compound; case; method; remark; result
single K atom on freestanding GaSe monolayer with one Se vacancy in the top Se layer; -; rev-vdW-DF2 on r2SCAN+rVV10 geometries; "not checked against measurements; may not be converged"; "barrier to pass through the sheet from where it lands (from above) 3.12 eV; barrier to pass through the sheet from where it lands (from below) 3.16 eV"
bare Cu(111) surface relative to amorphous SiO2 with 4.1 OH nm⁻²; initial uptake of tris(dimethylamino)silane with no inhibitor, precursor supplied at 10 Pa; transition-state theory on r2SCAN+rVV10 (no better than guessing on published processes); "this method missed its lab check on sticking probabilities; first steps on ideal surfaces, not a film's selectivity; one patch of a glass that a learned potential made; the slab has a lower form; this approach missed its lab check on selectivity; uptake on Cu(111) may be too high"; "log10 of the uptake rate on Cu(111) over that on SiO2 (150 °C) 1.7; log10 of the uptake rate on Cu(111) over that on SiO2 (250 °C) 2.8; log10 of the uptake rate on Cu(111) over that on SiO2 (350 °C) 3.5"
gas-phase ion-pair formation e⁻ + Ni(CO)(N2) → Ni(N2)⁻ (as loosely held pieces) + CO⁺ + e⁻; -; CCSD(T)//ωB97X-D3(BJ); "not checked against measurements; some of this molecule's thresholds have a large triples correction"; thermochemical threshold energy at 0 K 15.96 eV
ferroelectric o-phase (Pca21) Hf0.5Zr0.5O2 (001) layer between two grounded W (110) contacts; 8 cation planes thick, ordered alloy, bcc W strained to fit the film, abrupt single-domain model, polarization counted from cubic fluorite, with 1/2 O added and 1/2 H added for each outermost cation at its top interface, polarized toward the top interface, at the interface that the polarization points away from; r2SCAN+rVV10; not checked against measurements; "areal density of contacts from the film's O to the electrode's W 18.9 per nm²; shortest length of contacts from the film's O to the electrode's W 2.07 Å; mean length of contacts from the film's O to the electrode's W 2.18 Å; areal density of contacts from the film's Hf to the electrode's W 15.1 per nm²; shortest length of contacts from the film's Hf to the electrode's W 2.94 Å; mean length of contacts from the film's Hf to the electrode's W 3.51 Å"
(0001) face of beta-Si3N4 carrying 6.0 NH2 sites and 6.0 NH sites per nm²; "band of the rock of CH3 bonded to Si (mixed with the antisymmetric Si-C stretch of CH3 bonded to Si; the 3rd highest in wavenumber of 3 such; one mode per cell) at the reacting site after the step N-H* + SiMe2(NMe2)2 → N-SiMe2(NMe2)* + HNMe2, cell area 1.5 nm²"; r2SCAN+rVV10; "such values missed their lab check in r2SCAN+rVV10; the product may have lower forms"; "harmonic wavenumber 676 cm-1; harmonic wavenumber with D in place of H 543 cm-1"
amorphous silicon nitride with 20 at.% incorporated H (SiN:H, simulated as Si44N62H26); reaction Si-H + H2S → Si-SH + H2 of one molecule with one Si-H bond, one representative bond, length 1.48 Å, reacting Si center with 1 H and 3 N neighbors, departing H with 1 Si; PBE0-D3(BJ) on r2SCAN+rVV10 geometries; "the same calculation in r2SCAN+rVV10 missed its lab check on reaction energies; the glass is a bond-switching model"; reaction energy (from the free gas and the empty glass, with the by-product removed to the gas, negative if favourable) -0.29 eV
a-In–Ga–Zn–O with cation ratio In:Ga:Zn = 3:1:2; "O atom (bonded to 3 In and 1 Zn; 2.86 Å from the defect) at interstitial H (charge -1; as H on metal; nearest metals Ga at 1.8 Å, In at 1.8 Å, Zn at 2.9 Å, In at 3.0 Å and In at 3.3 Å)"; r²SCAN; "not checked against measurements; a learned potential made the glass; usually not the lowest form at this charge; without the cell's charged background, about 0.2 eV higher per unit of positive charge; with the core hole its sign may differ"; "initial-state O 1s binding-energy shift (relative to its element's mean in the defect-free film) 0.37 eV; initial-state O 1s binding-energy shift (relative to the same atom without the defect) 0.10 eV"
amorphous GaZnO_x (Ga/Zn = 1/1); "O atom (bonded to 1 Ga and 3 Zn; 2.90 Å from the defect) at interstitial H (charge -1; as H on metal; nearest metals Ga at 1.6 Å, Ga at 2.2 Å, Ga at 3.0 Å, Zn at 3.1 Å and Zn at 3.3 Å)"; r²SCAN; "not checked against measurements; a learned potential made the glass; usually not the lowest form at this charge; without the cell's charged background, about 0.2 eV higher per unit of positive charge; with the core hole its sign may differ"; "initial-state O 1s binding-energy shift (relative to its element's mean in the defect-free film) 0.17 eV; initial-state O 1s binding-energy shift (relative to the same atom without the defect) -0.03 eV"
gaseous InCl3(OH2)⁻; doublet, in loosely held pieces, anion of: aquatrichloroindium; ωB97X-D3(BJ); -; "shortest In-Cl distance 2.417 Å; In-O distance 3.937 Å"
layered hexagonal GaN alloyed with La (16.7% of the cation sublattice), flat layers imposed; on a wurtzite-phase (0001) template at -1% epitaxial strain, single quasirandom Ga40La8N48 supercell; r2SCAN+rVV10; not checked against measurements; energy relative to the wurtzite film 467.1 meV per formula unit
aqueous conversion of [CaF(OH)(H2O)6] (distorted square antiprismatic, singlet) to [CaF(OH)(H2O)4] (octahedral, singlet); balancing H2O in the liquid state; PBE0-D3(BJ)/SMD//B3LYP-D4 with no outer waters; not checked against measurements; standard Gibbs energy change at 25 °C -10.8 kJ/mol
reaction TiCl* → Ti* + Cl* on Si-terminated C54-TiSi2(111) precovered with 8.8 Si per nm²; surface cell area 1.36 nm²; harmonic transition-state theory on RPBE//rev-vdW-DF2; -; "log10 of the forward rate constant in s⁻¹ (200 °C) 0.8; log10 of the forward rate constant in s⁻¹ (300 °C) 2.7; log10 of the forward rate constant in s⁻¹ (400 °C) 4.1; log10 of the backward rate constant in s⁻¹ (300 °C, per site at unit coverages) 10.4"